{"compound": "Pt3Ni4Ge4", "space_group": "P3m1", "system": "uniaxially strained by +2.4% along [0001], zero transverse strain", "method": "DFT-r2SCAN", "average distance from each atom to its closest neighbor [Å]": 2.409, "shortest bond length from Pt to its first coordination sphere [Å]": 2.440, "longest Pt bond length in the first coordination shell [Å]": 2.969}
{"compound": "BaIn2O4", "space_group": "R-3m", "system": "fixed BaBi2O4 cell", "method": "HSE06+D3", "average distance from each atom to its closest neighbor [Å]": 2.231, "average first-shell bond length around the In site [Å]": 2.065}
{"compound": "Cd6ZnS2Se5", "space_group": "R3m", "system": "(0001) biaxial strain, ε∥ = -3.6%, ε⊥ = 0", "method": "DFT-r2SCAN", "average distance from each atom to its closest neighbor [Å]": 2.508, "shortest bond length from Se to its first coordination sphere [Å]": 2.403, "longest Se bond length in the first coordination shell [Å]": 2.594}
{"compound": "scheelite-type LuVO4", "space_group": "I41/a", "system": "+3% uniaxial strain along [110], other dimensions held", "method": "DFT-r2SCAN", "average distance from each atom to its closest neighbor [Å]": 1.833, "shortest bond length from Lu to its first coordination sphere [Å]": 2.322, "longest Lu bond length in the first coordination shell [Å]": 2.373}
{"compound": "Mn3Ge", "space_group": "Pm-3m", "system": "shear strain of +3% between the [001] and [110] directions", "method": "DFT-PBEsol", "average distance from each atom to its closest neighbor [Å]": 2.514, "shortest bond length from Ge to its first coordination sphere [Å]": 2.514, "longest Ge bond length in the first coordination shell [Å]": 2.568}
{"compound": "Ca3MgZn2N2As2", "space_group": "Pm", "system": "fixed Ca3CdZn2N2As2 cell", "method": "DFT-HSE06", "average distance from each atom to its closest neighbor [Å]": 2.206, "average distance from the Mg site to its 2 nearest neighbors [Å]": 2.312}
{"compound": "CoPd2NiSi4", "space_group": "Pm", "system": "(001) biaxial strain, ε∥ = -3%, ε⊥ = 0", "method": "DFT-r2SCAN", "average distance from each atom to its closest neighbor [Å]": 2.292, "shortest bond length from Ni to its first coordination sphere [Å]": 2.269, "longest Ni bond length in the first coordination shell [Å]": 2.737}
{"compound": "Cu3Ag", "space_group": "Pm-3m", "system": "fixed Pt3Ag cell", "method": "DFT-r2SCAN", "average distance from each atom to its closest neighbor [Å]": 2.809, "average distance from the Cu site to its 12 nearest neighbors [Å]": 2.809}
{"compound": "CoPd4In3", "space_group": "P2/m", "system": "(001) biaxial strain, ε∥ = +1.6%, ε⊥ = 0", "method": "DFT-PBEsol", "average distance from each atom to its closest neighbor [Å]": 2.740, "shortest bond length from Co to its first coordination sphere [Å]": 2.709, "longest Co bond length in the first coordination shell [Å]": 2.928}
{"compound": "CaCd5As4", "space_group": "P-3m1", "system": "fixed CaMg5As4 cell", "method": "DFT-r2SCAN", "average distance from each atom to its closest neighbor [Å]": 2.729, "average first-shell bond length around the Cd site [Å]": 2.763}
{"compound": "In2ZnN", "space_group": "Cmcm", "system": "uniaxially strained by +3% along [100], zero transverse strain", "method": "DFT-r2SCAN", "average distance from each atom to its closest neighbor [Å]": 2.444, "shortest bond length from In to its first coordination sphere [Å]": 2.306, "longest In bond length in the first coordination shell [Å]": 2.713}
{"compound": "Cu2GeSe3", "space_group": "Cm", "system": "on the lattice of Cu2GeS3", "method": "DFT-PBEsol", "average distance from each atom to its closest neighbor [Å]": 2.302, "average distance from the Se site to its 4 nearest neighbors [Å]": 2.399}
{"compound": "NbW3S3Se5", "space_group": "P3m1", "system": "(0001) biaxial strain, ε∥ = +2%, ε⊥ = 0", "method": "r2SCAN+D3(BJ)", "average distance from each atom to its closest neighbor [Å]": 2.510, "shortest bond length from Se to its first coordination sphere [Å]": 2.541, "longest Se bond length in the first coordination shell [Å]": 2.553}
{"compound": "MnCo2Sn", "space_group": "Fm-3m", "system": "(111) biaxial strain, ε∥ = +1.5%, ε⊥ = 0", "method": "DFT-PBEsol", "average distance from each atom to its closest neighbor [Å]": 2.551, "shortest bond length from Co to its first coordination sphere [Å]": 2.548, "longest Co bond length in the first coordination shell [Å]": 2.591}
{"compound": "Ca5Pt4", "space_group": "C2/m", "system": "(001) biaxial strain, ε∥ = +2.25%, ε⊥ = 0", "method": "DFT-r2SCAN", "average distance from each atom to its closest neighbor [Å]": 2.864, "shortest bond length from Ca to its first coordination sphere [Å]": 2.880, "longest Ca bond length in the first coordination shell [Å]": 3.309}
{"compound": "TaW3S4Se4", "space_group": "Imm2", "system": "(010) biaxial strain, ε∥ = -2.4%, ε⊥ = 0", "method": "r2SCAN+D3(BJ)", "average distance from each atom to its closest neighbor [Å]": 2.440, "shortest bond length from S to its first coordination sphere [Å]": 2.392, "longest S bond length in the first coordination shell [Å]": 2.424}